Computed values

Al2PSb (space group R3m), ε_biax = -0.8% in the (11-20) plane by PET-OMAD-S (machine-learned potential) -> strain energy per atom 1.153 meV atom⁻¹, average in-plane stress (tensile positive) -0.968 GPa
Pb2ZrHfO6 (space group Pmm2), +2% (001) biaxial strain, out-of-plane dimension fixed by DFT-PBEsol -> strain energy per atom 10.85 meV atom⁻¹, average in-plane stress (tensile positive) 6.234 GPa
Ge3Si11 (space group R3m), -1% [0001] uniaxial strain by revTPSS -> strain energy per atom 1.132 meV atom⁻¹, uniaxial stress σ (positive in tension) -1.722 GPa
hcp Rh (space group P63/mmc), +0.8% uniaxial strain along [11-20] by MEAM (force field) -> strain energy per atom 1.127 meV atom⁻¹, uniaxial stress σ (positive in tension) 3.253 GPa
MgPbO2 (space group P4/nmm), -0.8% [001] uniaxial strain by PET-OMAD-S (machine-learned potential) -> strain energy per atom 0.156 meV atom⁻¹, uniaxial stress σ (positive in tension) -0.307 GPa
rhombohedral BTO (space group R3m), +0.8% [0001] uniaxial strain by CHGNet 0.3.0+D3(BJ) (machine-learned potential) -> strain energy per atom 0.593 meV atom⁻¹, uniaxial stress σ (positive in tension) 1.800 GPa
Sn2SSe (space group Pmm2), -1.5% [001] uniaxial strain by SevenNet-0 (machine-learned potential) -> strain energy per atom 0.328 meV atom⁻¹, uniaxial stress σ (positive in tension) -0.271 GPa
VTaC2 (space group P-6), +2.4% biaxial strain in the (11-20) plane, other dimensions held by MACE-MPA-0 (machine-learned potential) -> strain energy per atom 20.59 meV atom⁻¹, average in-plane stress (tensile positive) 11.84 GPa